First-principles data

Crystal & Space group & Theory & Volume [Å3/atom] \\
\hline
K4H4TeSSe2 & Cm & r²SCAN & 26.6 \\
Ti$_2$Hf$_2$CN$_3$ & Cmmm & GAM & 11.0 \\
Ag$_2$CuIr$_3$Sc$_6$ & Immm & r²SCAN & 17.5 \\
Al$_2$Ga$_4$N$_4$SbP & Cm & r2SCAN+SOC & 14.6 \\